Simulation summary

AlCoCuTi [P4mm, No. 99] by DFT (PBEsol) => crystal density 6.474 g cm⁻³, mean NN distance 2.495 Å, length of lattice vector a 2.805 Å, c-axis lattice parameter 6.431 Å, average of the 14 shortest interatomic distances from the Cu site 2.759 Å